* La0.75Zr0.19Al0.06O0.7N0.597 glass: r2SCAN with HSE06's shift (remark: a learned potential made the glass) calculated E_Tauc 2.92 eV, index of refraction (n) for 633 nm light 2.423
* 34.2Al2O3·65.8SiO2 glass: r2SCAN with HSE06's shift (remark: a learned potential made the glass) calculated E_Tauc 6.33 eV, index of refraction (n) for 633 nm light 1.570
* amorphous Sb30Ge29Te22Se19: r2SCAN with HSE06's shift (remark: a learned potential made the glass; this method failed a lab check: Tauc gap, between like materials) calculated E_Tauc 0.396 eV
* amorphous Ge59Ga41 oxide: r2SCAN with HSE06's shift (remark: a learned potential made the glass) index of refraction (n) for 633 nm light 1.762
* 52SnO2·32.4ZnO·11Ga2O3·4.6In2O3 glass: r2SCAN+rVV10 (remark: a learned potential made the glass) material density 6.179 g/cc, elastic modulus (E) 114 GPa, mean cationic coordination number ⟨CN⟩ 5.23, average bond length 2.029 angstrom, E_form -1.75 eV per atom
* 61SiO2·39SrO glass: DFT (r2SCAN) (remark: a learned potential made the glass) static relative permittivity 8.39
* 49.5Al2O3·30.6Ta2O5·19.8SiO2 glass: r2SCAN with HSE06's shift (remark: a learned potential made the glass) calculated E_Tauc 5.04 eV, index of refraction (n) for 633 nm light 1.810
* Si53C9N20H18 glass (at.%, density 2.416 g/cm³): r2SCAN+rVV10 (remark: a learned potential made the glass) elastic modulus (E) 135 GPa, average CN 3.71, average bond length 2.027 angstrom, E_form -0.220 eV per atom, p 0.26 GPa
* amorphous Hf74Ta14Zr12 oxide: DFT (r2SCAN) (remark: a learned potential made the glass) static relative permittivity 20.7
* amorphous Zr59Ba28Ge13 oxide: DFT (r2SCAN) (remark: a learned potential made the glass) static relative permittivity 17.5
* 36Ta2O5·35Al2O3·29La2O3 glass: DFT (r2SCAN) (remark: a learned potential made the glass) E_form -3.265 eV per atom
* 81.3ZnO·9.9Al2O3·8.8SnO2 glass: DFT (r2SCAN) (remark: a learned potential made the glass) static relative permittivity 11.7